Simulation summary

With r2SCAN on HSE06 geometries, we obtain for Pd on Ti's site in rutile TiO2 (P42/mnm) (charge +1, spin 1/2, about C1 symmetry, nucleus: Pd with 6 O at 1.94 to 1.98 Å, part of the defect, 1.94 Å from the atom with the most spin) (remark: transition-metal guests' couplings missed their lab check; a lower, rearranged state exists; the orbital term is left out, and may be large) an anisotropic hyperfine parameter b for ¹⁰⁵Pd (A∥ = a + 2b) of 8.25 MHz.
With r2SCAN on HSE06 geometries, we obtain for palladium incorporated on the aluminum sublattice in aluminum nitride (charge +2, spin 1/2, about Cs symmetry, nucleus: Pd with 4 N at 1.96 to 2.00 Å, part of the defect and with the most spin) (remark: transition-metal guests' couplings missed their lab check; the orbital term is left out, and may be large) an anisotropic hyperfine parameter b for ¹⁰⁵Pd (A∥ = a + 2b) of 26.3 MHz.
Calculations on substitutional palladium in diamond (carbon) (charge -2, spin 1, about C3v symmetry, nucleus: Pd with 12 C at 1.88 to 2.56 Å, part of the defect and with the most spin) with DD-PBE0 on HSE06 geometries (remark: transition-metal guests' couplings missed their lab check; the orbital term is left out, and may be large) yield an anisotropic hyperfine parameter b for ¹⁰⁵Pd (A∥ = a + 2b) of 20.4 MHz.